Q: What does DFT-r2SCAN give for intermetallic CeRuGa (C2/m, no. 12)?
A: The heat of formation is -0.70 eV atom⁻¹.